Simulation summary

r²SCAN ΔSCF on r²SCAN+rVV10 geometries gives a surface Ru atom (bonded to 9 Ru, and to N of the adsorbate; 0.1 Å above the adsorbate-free surface's top heavy atom) beside intact adsorbed N2 on adsorbate-free Ru(0001) (adsorbed at a surface density of 0.99 × 10¹⁴ per cm²) a BE(Ru 3d5/2) relative to the Fermi edge with single-line experimental calibration of 279.88 eV, a Ru 3d5/2 core-level shift with respect to the substrate line of -0.11 eV, an initial-state contribution to the Ru 3d5/2 core-level shift relative to the substrate peak of -0.15 eV and a final-state (screening) contribution to the Ru 3d5/2 binding energy shift from the substrate line of 0.04 eV. PBEsol ΔSCF on r²SCAN+rVV10 geometries gives a surface Ru atom (bonded to 6 Al and 4 Ru, and to 2 C of the adsorbate; 0.2 Å above the adsorbate-free surface's top heavy atom) beside intact adsorbed tricarbonyl(1,3-cyclohexadiene)ruthenium on clean (110) surface of RuAl (adsorbed at a surface density of 1.00 × 10¹⁴ per cm²) (remark: its lab check passed, but had no case like this; its calibration, in a metal, may not carry over) a BE(Ru 3d5/2) relative to the Fermi edge with single-line experimental calibration of 279.24 eV.